Calculated properties

According to DFT (LDA), the (100) surface of CaRhSi (P4/nmm) (8.2 Å film) has an electron work function of 3.67 eV.

At the DFT-r2SCAN level, the (11-20) surface of Sr2PdCuAs2 (P-6m2) (4.2 Å film) shows an electron work function of 3.53 eV.

According to DFT-PBEsol, the (110) surface of Ta2AuAl (P4mm) (4.0 Å film) has an electron work function of 4.63 eV.

At the DFT-r2SCAN level, the (10-10) surface of Ti3Rh4Au (R-3m) (5.0 Å film) shows an electron work function of 4.15 eV.

According to DFT-HSE06, a (010)-oriented film of CaY2Te3 (about 9 Å thick) has an electron work function of 2.63 eV.

According to DFT-HSE06, the (010) surface of Hf5Ga (Cmmm) (6.5 Å film) has an electron work function of 3.87 eV.

According to r²SCAN+rVV10, the (110) surface of cobalt monoboride (I41/amd) (5.2 Å film) has an electron work function of 5.37 eV.

According to optB88-vdW, the (10-11) surface of IrRh2In4 (R-3m) (3.8 Å film) has an electron work function of 3.76 eV.

At the HSEsol level, the (100) surface of SrMnPdAs2 (I-4m2) (6.2 Å film) (remark: doubtful: this k-mesh is coarse for a metal) shows an electron work function of 3.87 eV.

According to DFT-r2SCAN, the (001) surface of NiBi2 (Pa-3) (9.7 Å film) has an electron work function of 3.98 eV.

At the DFT-PBEsol level, the (100) surface of EuCuGa3 (I4mm) (6.3 Å film) (remark: not the ground state) shows an electron work function of 3.91 eV.

According to r²SCAN+SOC, the (100) surface of Ta5Mo2 (I4/mmm) (8.1 Å film) has an electron work function of 3.84 eV.